## FeLiN(100) surface (Pmn2_1, #31), 7.1 Å thick film
DFT (PBEsol) results
vacuum work function: 3.49 eV

## Rh4TiMg3(11-20) surface (R-3m, #166), 4.3 Å thick film
r2SCAN+D3(BJ) results
vacuum work function: 4.21 eV

## RhCr(110) surface (P4/mmm, #123), 9.2 Å thick film
hybrid DFT (HSE06) results
vacuum work function: 4.41 eV

## Zn2Au2Ni(001) surface (C2/m, #12), 15.9 Å thick film
vdW-DF2 results
vacuum work function: 4.74 eV